Computed values

formula	space group	theory	surface energy of the most stable facet and termination [J m-2]	work function of the most stable termination of the lowest-energy surface [eV]
La2Au	Pnma	r²SCAN	0.82	2.58